* freestanding (110)-oriented rutile TiO2 (P42/mnm) film 4 cation layers thick, (2×1) surface cell of 38 Å², 4 H2O adsorbed per side: r²SCAN+rVV10 (remark: not checked against measurements) mean bond length of OH bound to 2 cations (at the surface) 2.00 Å, mean Bader charge of OH bound to 2 cations (at the surface) -0.63 e, mean Bader charge of H2O bound to no cations (at the surface) 0.01 e, mean bond length of H2O bound to 1 cation (at the surface) 2.15 Å, mean Bader charge of H2O bound to 1 cation (at the surface) 0.02 e
* bare Cu2O(111), ordered monolayer of the carboxylic acid C12H24O2 (R-COOH → RCOO* + H*, R = undecyl, H* on a surface anion): BEEF-vdW on rev-vdW-DF2 geometries (remark: not checked against measurements; a non-stoichiometric surface may be more stable; a small difference, which magnifies errors; at one density or more, not every molecule is bonded to the surface; at one density or more, protons moved, so the layer isn't quite the equation's product; at one density or more, includes a rearrangement of the surface) reaction energy per added molecule (on going from 3.23 to 4.84 per nm², negative if favourable) -1.1 eV
* silicon–technetium neutral-atom pair in isolation, CM-frame energies, classical scattering off the repulsive wall of the lowest electronic state found: scalar-relativistic r²SCAN (remark: not checked against measurements) momentum-transfer cross section (at 100 eV) 3.67 Å², momentum-transfer cross section (at 300 eV) 2.24 Å², momentum-transfer cross section (at 1000 eV) 1.11 Å², momentum-transfer cross section (at 3000 eV) 0.532 Å²
* an extra Ni atom in organosilicate glass (SiCOH) with two methyl groups to three Si, mean over cells' lowest sites: PBEsol on r²SCAN geometries (remark: not checked against measurements; the glass is a bond-switching model) transition level above valence band (+2/+1) 0.43 eV, transition level above valence band (+1/0) 2.54 eV
* methylated amorphous SiO2 with 2.8 × 10¹⁴ Si-CH3/cm² and 1.4 × 10¹⁴ OH/cm² (SiOCH model), reaction [C8H17O3P]H* + Ru(EtCp)2 → [C8H17O3P]Ru(EtCp)* + EtCpH (Ru(EtCp)2 = bis(ethylcyclopentadienyl)ruthenium) at a full inhibitor layer of octylphosphonic acid (bound by OctPO3H2 + OH* → PC8H18O3* + H2O; 0.7 per nm²), 1.45 nm² supercell: r²SCAN+rVV10 (remark: not checked against measurements; one patch of a glass that a learned potential made; the separated products may be too high; the slab may have a lower form) reaction energy (from the separated reactants to the separated products) 1.96 eV
* m-ZrO2 (100) slab in vacuum (P21/c, 7 cation layers), bare surfaces: r²SCAN+rVV10 (remark: not checked against measurements) surface stress along the cell's 5.23 Å edge (positive if tensile) 1.77 N/m, surface stress perpendicular to the cell's 5.23 Å edge (positive if tensile) 1.48 N/m, magnitude of the shear surface stress along the cell's 5.23 Å edge 2.48 N/m
* RhTe2 in Pa-3, structure optimized with r2SCAN: HSE06 + Boltzmann transport with a constant relaxation time (remark: the same calculation in r2SCAN missed its lab check on Hall coefficients for a constant mean free path) ordinary weak-field Hall coefficient at 295 K (negative if electron-like) -3.01 ×10⁻¹⁰ m³/C
* bare (0001) surface of α-Al2O3, ordered monolayer of the sulfonic acid C8H18O3S (R-SO3H → RSO3* + H*, R = octyl, H* on a surface anion), grafting density 3.41 molecules/nm², 2 per simulation cell: BEEF-vdW on rev-vdW-DF2 geometries (remark: this kind of calculation missed its lab check; such changes were mostly too negative) change in work function on coating (the step in the vacuum level, with no band bending) 0.04 eV
* lone S ad-atom on Co(0001): transition-state theory on r²SCAN+rVV10 with RPBE's prefactor (remark: this method missed its lab check on barriers) rate per path of hopping in the easiest direction (25 °C) 1.3e+10 s⁻¹, rate per path of hopping in the easiest direction (100 °C) 4.1e+10 s⁻¹, rate per path of hopping in the easiest direction (250 °C) 1.5e+11 s⁻¹
* Cl-terminated Si(001)-(2×1), band of the Ge-Si stretch of Si bonded to three Cl and Ge (mixed with the skeletal bend at Si bonded to three Cl and Ge; symmetric Si-Cl stretch of Cl bonded to Si; one mode per cell) at the reacting site after the step SiCl2(g) + Cl* → SiCl3* (at a surface Ge atom next to Ge), cell area 2.4 nm²: r²SCAN+rVV10 (remark: not checked against measurements; this method's intensities are noisy on Si and Ge, and weak ones by twofold or more; the product may have lower forms) infrared intensity (per cell, field normal to the surface) 0.6 km/mol
* gaseous SeMe(NCO), name: (isocyanato)(methyl)selenium: B2GP-PLYP-D3(BJ)//ωB97X-D3(BJ) (remark: not checked against measurements) vertical ionization energy 8.63 eV, adiabatic ionization energy 8.48 eV, adiabatic electron affinity 1.31 eV, anion vertical detachment energy 3.34 eV
* calcium–iodine neutral-atom pair in isolation, lowest state found, referenced to the free atoms: scalar-relativistic CCSD(T) (remark: not checked against measurements) interaction energy (0.3 Å apart) 7063.4 eV, interaction energy (0.35 Å apart) 4767.0 eV, interaction energy (0.4 Å apart) 3354.9 eV, interaction energy (0.45 Å apart) 2447.3 eV, interaction energy (0.5 Å apart) 1835.7 eV, interaction energy (0.6 Å apart) 1050.0 eV
* 6-atom Cu cluster on the bare MgO(100) surface, putative global minimum, unreacted with the surface: DFT (PBEsol) (remark: the same calculation in r2SCAN+rVV10 missed its lab check) binding energy per atom against isolated adatoms (positive if bound) 1.43 eV, energy to detach one atom as an isolated adatom 2.26 eV, energy per atom relative to the bulk metal 1.41 eV, binding energy per atom against free atoms (positive if bound) 2.66 eV, energy to split into adsorbed clusters of 4 and 2 atoms 2.35 eV, energy to split into adsorbed clusters of 3 and 3 atoms 3.00 eV
* HfO2:Sn (18.8 cat%) in the monoclinic P21/c phase, fully relaxed, single Hf26Sn6O64 SQS: DFT (PBEsol) mean static permittivity (at fixed strain) 18.6, lowest principal static permittivity (at fixed strain) 15.0, middle principal static permittivity (at fixed strain) 18.9, highest principal static permittivity (at fixed strain) 21.7
* subsurface interstitial F under the Si-terminated CoSi2(111) surface, the most weakly bound atom of an adsorbed layer of 10.1 F atoms/nm² (5 per cell), with the others left on the surface, most stable site up to 2.58 Å deep: RPBE on rescaled rev-vdW-DF2 geometries (remark: the same calculation in rev-vdW-DF2 missed its lab check on pure metals; the thin clean slab is slightly more stable with its upper planes slid; a whole plane shifted sideways, so it may depend on the slab's size; metastable, as a structure with a displaced host atom lies lower) energy relative to F on the surface 3.59 eV
* first transition state in the aqueous cleavage of the Si-Cl bond of Si(SiH3)3-Cl (a cluster model of silicon after a halogen's etch) by water (helped by HF), 3 further explicit waters, etchant at 1 mol/L, associative path; at this point: Si-O forms: ωB97M-V/SMD//B3LYP-D4 (remark: the vibrations don't confirm a saddle) Si-Cl Wiberg bond order (bond to the leaving group) 0.66, intrinsic atomic orbital charge on the central Si 0.24 e, intrinsic atomic orbital charge on the leaving Cl -0.47 e, Si-O Wiberg bond order (forming bond) 0.14